DFT results

A substitutional beryllium impurity at the iridium site in MoIr3 (P6_3/mmc, hexagonal) (1-in-18 replacement) was studied in vdW-DF3-opt1 (remark: doubtful: it includes the strain energy of another functional's geometry), where its substitution energy equals 0.61 eV.
A (001) film of Y2Sb (roughly 8 Å in thickness, outermost Y sites occupied by Er) was studied in DFT-LDA, where its work function equals 2.59 eV.
Within PET-OMat-S (machine-learned potential), Mg3Ni2In2 (R-3m, rhombohedral) is found to have a bulk modulus of 66 GPa.
The (101) surface of BaIr2B2 (I4/mmm) (11.1 Å film) was studied in r²SCAN, where its density of states within about 0.2 eV of the Fermi level equals 0.420 states/eV per atom.
Ba2AuN (R-3m) was studied in MACE-MPA-0+D3(BJ) (machine-learned potential), where its elastic constant C44 equals 22.84 GPa, its Poisson's ratio (Hill average) equals 0.310, its longitudinal speed of sound in a polycrystal equals 2.978 km/s, its transverse speed of sound in a polycrystal equals 1.561 km/s and its elastic Debye temperature equals 171.8 K.
Ta2MoWS3Se5 (Cm, monoclinic) was studied in rev-vdW-DF2, where its density of states within about 0.4 eV of the Fermi level equals 0.385 states/eV per atom and its energy of mixing from Ta2Mo2S3Se5 and Ta2W2S3Se5 in the Cm structure equals -0.332 meV/atom.
Within GGA-PBEsol, TlSnCl3 (R3c) is found to have a lattice constant a of 7.899 Å and a lattice constant c of 17.41 Å.
The (001) surface of KTlCl4 (I41/a) (11.3 Å film) was studied in HSE12s, where its ionization energy equals 8.85 eV.